Calculated properties

HSE06 gives half-Heusler FeTaSb ((111) biaxial strain, ε∥ = +2.4%, ε⊥ = 0) a computed smallest direct gap of 2.337 eV.